DFT results

Crystal & Case & Method & D(E) averaged from about 0.4 eV below to about 0.4 eV above E$_F$ [states/eV per atom] & Strain-induced change in total energy [meV/atom] & Mean in-plane stress (negative in compression) [GPa] \\
\hline
ε-AuSn$_2$ & +1.5% (001) biaxial strain, out-of-plane dimension fixed & GGA-PBE & 0.410 & 5.038 & 2.083 \\